{"compound": "CO₂ adsorbed on O-precovered Ru(101̄5) with 8.9 O atoms per nm²", "system": "lateral cell area: 1.35 nm²", "method": "RPBE//rev-vdW-DF2", "remark": "the same calculation in rev-vdW-DF2 missed its lab check on clean surfaces; the search may have missed a lower arrangement of the layer", "adsorption energy E_ads (negative = bound) [eV]": 0.17}
{"compound": "SF₆ adsorbed on a bare MgO(100) slab", "system": "intact molecule, surface coverage 0.71 nm^-2", "method": "RPBE-D3//r2SCAN+rVV10", "remark": "not checked against measurements", "adsorption energy (negative if bound) [eV]": -0.21}
{"compound": "Hf(OMe)4 adsorbed on bare α-MoO3(010)", "system": "coverage 0.77 per nm², intact", "method": "RPBE-D3//r2SCAN+rVV10", "remark": "not checked against measurements; counts from the monomer, though the vapour can be largely dimers", "adsorption energy (negative if bound) [eV]": -0.33}
{"compound": "Rh(211) slab with adsorbed atomic F", "method": "RPBE//rev-vdW-DF2", "remark": "the same calculation in rev-vdW-DF2 missed its lab check", "adsorption energy E_ads (negative = bound) [eV]": -3.85, "formation energy with HF(g) and H₂(g) as reference states [eV]": -0.17}